DFT results

Bi2Sb3P3 (P-1) by r²SCAN+rVV10 => density 6.43 g/cc, signed distance to the hull of all other phases (positive above) 26 meV per atom, cohesive energy E_c 3.00 eV atom⁻¹, DOS at E_F 0.05 per eV per atom
MoCuAsS (R3m) by r²SCAN+rVV10 => density 6.82 g/cc, signed distance to the hull of all other phases (positive above) 101 meV per atom, cohesive energy E_c 4.45 eV atom⁻¹
lead titanium oxide (PbTiO2) (I-4m2, No. 119) by r²SCAN+U+rVV10 => density 6.46 g/cc, signed distance to the hull of all other phases (positive above) 378 meV per atom, DOS at E_F 0.35 per eV per atom
Mo-Ga compound MoGa4 (Cmmm, No. 65) by DFT (r2SCAN) => density 7.00 g/cc, cohesive energy E_c 3.21 eV atom⁻¹, DOS at E_F 0.414 per eV per atom
strontium samarium magnesium nitride (Sr2SmMgN3) (C2/m, No. 12) by DFT (r2SCAN) => density 4.75 g/cc
barium gallium germanide (BaGaGe) (P3m1, No. 156) by DFT (r2SCAN) => density 5.56 g/cc, cohesive energy E_c 3.56 eV atom⁻¹, DOS at E_F 0.431 per eV per atom
Bi2 Na1 O6 Sb1 (Pbcn, No. 60) by r²SCAN+rVV10 => density 7.30 g/cc, cohesive energy E_c 4.20 eV atom⁻¹
Mg-Pd compound MgPd (P4/mmm, No. 123) by DFT (r2SCAN) => density 6.93 g/cc, cohesive energy E_c 3.62 eV atom⁻¹, DOS at E_F 0.322 per eV per atom
chromium zinc germanide (Cr2ZnGe) (F-43m, No. 216) by DFT (r2SCAN) => density 6.97 g/cc, signed distance to the hull of all other phases (positive above) 207 meV per atom, cohesive energy E_c 2.92 eV atom⁻¹, DOS at E_F 0.37 per eV per atom
gold ruthenium oxide (Au2RuO5) (Imma, No. 74) by r²SCAN+rVV10 => density 8.35 g/cc, signed distance to the hull of all other phases (positive above) 61 meV per atom, cohesive energy E_c 4.08 eV atom⁻¹
neodymium scandium telluride (NdScTe3) (Cmcm, No. 63), non-spin-polarized by r²SCAN+rVV10 => density 6.27 g/cc, DOS at E_F 0.024 per eV per atom
yttrium gold fluoride (YAuF6) (C2, No. 5) by DFT (r2SCAN) => density 6.06 g/cc, signed distance to the hull of all other phases (positive above) 19 meV per atom, cohesive energy E_c 4.41 eV atom⁻¹
copper selenide (Cu2Se3) (P2_1/m, No. 11) by r²SCAN+rVV10 => density 5.54 g/cc, signed distance to the hull of all other phases (positive above) 65 meV per atom, cohesive energy E_c 3.37 eV atom⁻¹, DOS at E_F 0.21 per eV per atom
Br1 Se2 (Pnma, No. 62) by r²SCAN+rVV10 => density 4.89 g/cc, cohesive energy E_c 2.34 eV atom⁻¹
MgCdAs8 (P-1) by r²SCAN+rVV10 => density 5.18 g/cc, signed distance to the hull of all other phases (positive above) 6 meV per atom, cohesive energy E_c 2.95 eV atom⁻¹
bismuth scandium aluminum telluride (BiSc2AlTe5) (P2_1/m, No. 11), non-spin-polarized by r²SCAN+rVV10 => density 5.42 g/cc, cohesive energy E_c 3.93 eV atom⁻¹, DOS at E_F 0.136 per eV per atom